ScAlO3 (scandium aluminate) [#221] was studied in SevenNet-l3i5 (machine-learned potential) (remark: without LO-TO splitting), where its top optical phonon equals 816 cm-1.
Within PET-OMAD-S+D3(BJ) (machine-learned potential), ordered In0.2Ga0.8P0.2As0.8 [#160] (+0.75% biaxial strain in the (0001) plane) (remark: without LO-TO splitting) is found to have a top optical phonon of 358 cm-1.
BaLa2Fe [R3m] was studied in PBEsol (remark: without LO-TO splitting), where its top optical phonon equals 122 cm-1.
Al3V2 [#83] was studied in PBEsol (remark: without LO-TO splitting), where its top optical phonon equals 384 cm-1.
HfSc2MgO6 [#148] was studied in PBEsol (remark: without LO-TO splitting), where its top optical phonon equals 659 cm-1.
Within r2SCAN, Al6PAs4Sb [P3m1] (remark: without LO-TO splitting) is found to have a top optical phonon of 436 cm-1.
CaY2F8 [C2/m] was studied in r2SCAN (remark: without LO-TO splitting), where its top optical phonon equals 531 cm-1.
Within PBEsol, Al2ZnCuAu2Ti2 [#115] (remark: without LO-TO splitting) is found to have a top optical phonon of 287 cm-1.
HfTiTaPd [P4mm] was studied in PBEsol (remark: without LO-TO splitting), where its top optical phonon equals 245 cm-1.
Within r2SCAN, Ta2NbC2Si [I4mm] (remark: without LO-TO splitting) is found to have a top optical phonon of 653 cm-1.
V2WTaC4 [#156] was studied in PET-OMat-S (machine-learned potential) (remark: without LO-TO splitting), where its top optical phonon equals 728 cm-1.
Within r2SCAN, ordered Mg0.5Zn0.5NaF3 [#225] (remark: without LO-TO splitting) is found to have a top optical phonon of 579 cm-1.